Computed values

Pb2SBr2 (Cmcm, orthorhombic), free-standing 2D crystal, number of layers: 2 by mBEEF => ionization potential 5.68 eV
K2Mg2Si2O7(10-10) (P-31m, trigonal), 4.4 Å thick film by r²SCAN => ionization potential 4.37 eV
trigonal Na3InCl6 (P-31c), (0001) surface, 18.5 Å film by LDA => ionization potential 8.37 eV
YBiO3(0001) (R-3, rhombohedral), 19.7 Å thick film by r²SCAN => ionization potential 6.40 eV
wolframite-type MgMoO4(001), 9.8 Å thick film by LDA => ionization potential 8.32 eV
ZnIn2GeN4(100) (I-42m, tetragonal), 9.5 Å thick film by HSE06 => ionization potential 6.18 eV
Na4TlI5(010) (Immm, orthorhombic), 13.2 Å thick film by WC => ionization potential 5.44 eV
Ag5F4Br(100) (I4/m, tetragonal), 3.9 Å thick film by r²SCAN => ionization potential 5.60 eV
MgPbSnS3 (P3m1), (11-20) surface, 4.0 Å film by SCAN+rVV10 => ionization potential 5.31 eV
LiAgMoO4 (I-4), (100) surface, 7.6 Å film by HSEsol => ionization potential 8.06 eV
LuAgTe2 (P-3m1), (11-20) surface, 10.6 Å film by r²SCAN => ionization potential 5.30 eV
MgZn2O3(10-10) (P-3m1, trigonal), 10.4 Å thick film by LDA => ionization potential 5.62 eV
YInI6, neutral Y antisite on the In site in a sheet, 32-atom supercell by mTASK => ionization potential 7.07 eV
In2Ga2BAs5(11-20) (R3m, rhombohedral), 4.0 Å thick film by HSE06 => ionization potential 5.70 eV
Rb2ZrCl2I4(001) (C2/m, monoclinic), 19.2 Å thick film by sX-LDA => ionization potential 6.18 eV
ThOHCl (R-3m, rhombohedral), free-standing 2D crystal, layer number N = 1 by r²SCAN+D3(BJ) => ionization potential 8.26 eV
GaAlNSb (Cc), (010) surface, 3.7 Å film by PBEsol => ionization potential 5.23 eV
KZnP(11-20) (P6_3/mmc, hexagonal), 8.1 Å thick film by rVV10 => ionization potential 3.92 eV
SrAuAs(110) (I4_1md, tetragonal), 6.2 Å thick film by HSE06 => ionization potential 3.93 eV
InGaAl3Sb5 (Imm2), (010) surface, 8.8 Å film by r²SCAN => ionization potential 4.93 eV
BaPdO3 (C2/m), (110) surface, 9.7 Å film by PBEsol => ionization potential 3.84 eV
ilmenite MgTiO3(10-11), 16.7 Å thick film by r²SCAN+D3(BJ) => ionization potential 6.49 eV
MgPSe3 (R-3, rhombohedral), free-standing 2D crystal, number of layers: 3 by HSE06+D3 => ionization potential 6.60 eV
Ga3N2P(010) (Cmc2_1, orthorhombic), 8.8 Å thick film by r²SCAN => ionization potential 5.61 eV